Computed values

compound  space group  system  theory  remark  result
SiC  R3m  In_Si, 1-in-16 doping, with +2% equibiaxial strain parallel to (111)  GGA-PBE  doubtful  cell spin magnetic moment 0.202 μB; largest atomic spin magnetic moment 0.021 μB
ordered Zr₀.₅Ti₀.₅O₂  P2₁  Nb_Ti, 1-in-4 replacement  WC  -  cell spin magnetic moment 1 μB; largest atomic spin magnetic moment 0.292 μB
TiGeN₂O  Cm  C_N (4-fold site), 8.33% C doping  LDA+U  -  cell spin magnetic moment 0.999 μB; largest atomic spin magnetic moment 0.265 μB
Y₃SiF₅  P-62m  neutral Vac_Y, 27 atoms per supercell  r²SCAN  doubtful  cell spin magnetic moment 1 μB
K₄PtNiH₄  P4/mmm  neutral Vac_K (5-fold site), 30 atoms per supercell  GGA-PBE  -  cell spin magnetic moment 1 μB; largest atomic spin magnetic moment 0.410 μB
α-quartz SiO2  P3221  neutral Si vacancy, 27-atom cell  LDA  doubtful  cell spin magnetic moment 4 μB
ZnCr₂O₄  I4₁/amd  neutral Liᵢ, 28 atoms per supercell  LDA  doubtful  cell spin magnetic moment 0.028 μB; largest atomic spin magnetic moment 2.722 μB
MnZnO3  R32  Pr substituting for Mn, 1 in 8  HSE  -  cell spin magnetic moment 2 μB; largest atomic spin magnetic moment 2.570 μB
CaMg₂Bi₂  P-3m1  neutral Vac_Bi, 30 atoms per supercell  PBE+D3(BJ)  doubtful  cell spin magnetic moment 0.000 μB; largest atomic spin magnetic moment 0.000 μB
ordered Sn₀.₅Si₀.₅C  P-4m2  neutral Vac_Si, 32 atoms per supercell  GGA-PBE  -  cell spin magnetic moment 2 μB; largest atomic spin magnetic moment 0.218 μB
Ga₅AlP₄As₂  P3m1  neutral Vac_P (site 4 of 4), 36 atoms per supercell  GGA-PBEsol  doubtful  cell spin magnetic moment 0.250 μB; largest atomic spin magnetic moment 0.028 μB
ZrSnGeSiO₈  Pm  N_O (next to 2 Ge and 1 Sn), 12.5% N doping  MS2  -  cell spin magnetic moment 1 μB; largest atomic spin magnetic moment 0.604 μB